trigonal Al4 S1 Se3 (P3m1, no. 156) ((0001)-plane biaxial strain: -1.5%) was studied in PBE+D3(BJ), where its E(ε) − E(0) equals 4.429 meV atom⁻¹ and its avg. in-plane stress (+ = tension) equals -1.881 GPa.
rhombohedral Ge1 Mn1 O3 (R3c, no. 161) ((0001)-plane biaxial strain: -1.2%) was studied in MACE-MPA-0 (machine-learned potential), where its E(ε) − E(0) equals 3.784 meV atom⁻¹ and its avg. in-plane stress (+ = tension) equals -4.739 GPa.
Within SevenNet-l3i5 (machine-learned potential), monoclinic La1 O8 Ta2 Y1 (P2, no. 3) ((001)-plane biaxial strain: +2.4%) is found to have an E(ε) − E(0) of 8.636 meV atom⁻¹ and an avg. in-plane stress (+ = tension) of 4.129 GPa.
hexagonal La2O3 (P-3m1) (-0.8% biaxial strain in the (0001) plane) was studied in PBE, where its E(ε) − E(0) equals 1.525 meV atom⁻¹ and its avg. in-plane stress (+ = tension) equals -1.851 GPa.
Mn2TeSe (R-3m) (+4.5% shear strain between [11-20] and [0001]) was studied in MACE-MPA-0 (machine-learned potential), where its E(ε) − E(0) equals 4.391 meV atom⁻¹ and its shear stress component equals 1.420 GPa.
A sheet of Al2BN3 (+2% biaxial strain in its plane) was studied in PET-MAD-S 1.6 (machine-learned potential), where its E(ε) − E(0) equals 22.83 meV atom⁻¹ and its avg. in-plane σ$_{2D}$ (tension > 0) equals 4.770 N/m.
Within Buckingham (force field), brookite TiO$_{2}$ (ε_[010] = -1%, uniaxial) is found to have an E(ε) − E(0) of 0.396 meV atom⁻¹ and a uniaxial tensile stress (negative in compression) of -1.131 GPa.
Within MACE-MPA-0 (machine-learned potential), Nb4VN5 (I4/mmm) (+1% biaxial strain in the (100) plane) is found to have an E(ε) − E(0) of 2.033 meV atom⁻¹ and an avg. in-plane stress (+ = tension) of 3.070 GPa.
hexagonal Mo1 S2 Se2 W1 (P-6m2, no. 187) ((0001)-plane biaxial strain: +1.5%) was studied in PBE+D3(BJ), where its E(ε) − E(0) equals 6.282 meV atom⁻¹ and its avg. in-plane stress (+ = tension) equals 3.672 GPa.
Within PBE, orthorhombic O1 Ru1 S1 (Pmn2$_{1}$, no. 31) ((001)-plane biaxial strain: +1.6%) is found to have an E(ε) − E(0) of 6.636 meV atom⁻¹ and an avg. in-plane stress (+ = tension) of 5.332 GPa.
rhombohedral Cd1 O6 Sn2 Zn1 (R3, no. 146) (+2.4% shear, axes [0001] and [11-20]) was studied in MACE-MPA-0 (machine-learned potential), where its E(ε) − E(0) equals 0.412 meV atom⁻¹ and its shear stress component equals 0.440 GPa.
rutile SnO2 (P42/mnm) (-1% uniaxial strain along [001]) was studied in rigid-ion Morse (force field), where its E(ε) − E(0) equals 1.342 meV atom⁻¹ and its uniaxial tensile stress (negative in compression) equals -3.589 GPa.